DFT results

Sc3CuAl3Ge2 (space group P-62m) by r²SCAN => shear modulus of elasticity 67 GPa, Young modulus 165 GPa
AgAlGeSe4 (space group I-4) by r²SCAN+rVV10 => shear modulus of elasticity 19 GPa, Young modulus 49 GPa
Fe8Ni (space group I4/mmm) by GGA-PBEsol => shear modulus of elasticity 82 GPa, Young modulus 215 GPa
TiGeO4 (space group P-421m) by r²SCAN+rVV10 => shear modulus of elasticity 131 GPa, Young modulus 335 GPa
Li3UO4 (space group I4/mmm) by r²SCAN => shear modulus of elasticity 69 GPa, Young modulus 170 GPa
HoAl2Si2 (space group P-3m1) by r²SCAN => shear modulus of elasticity 47 GPa, Young modulus 120 GPa
Ta2Nb5W5 (space group C2/m) by r²SCAN => shear modulus of elasticity 66 GPa, Young modulus 180 GPa
Nb5Mo (space group P4/mmm) by r²SCAN => shear modulus of elasticity 37 GPa, Young modulus 105 GPa
SrZn2O3 (space group Cmc21) by r²SCAN+rVV10 => shear modulus of elasticity 28 GPa, Young modulus 78 GPa
orthorhombic CoTe2 by r²SCAN => shear modulus of elasticity 45 GPa, Young modulus 113 GPa
SrPd5 (space group P6/mmm) by GGA-PBEsol => shear modulus of elasticity 56 GPa, Young modulus 148 GPa
Pb2OF2 (space group P42/nmc) by r²SCAN+rVV10 => shear modulus of elasticity 20 GPa, Young modulus 51 GPa
Sc2RuIn (space group P4/mmm) by r²SCAN => shear modulus of elasticity 55 GPa, Young modulus 139 GPa
NaCaIrH6 (space group F-43m) by r²SCAN => shear modulus of elasticity 32 GPa, Young modulus 79 GPa
ZnAlAsS (space group Pmn21) by r²SCAN => shear modulus of elasticity 40 GPa, Young modulus 101 GPa
GdTiSbO6 (space group Pna21) by r²SCAN => shear modulus of elasticity 97 GPa, Young modulus 248 GPa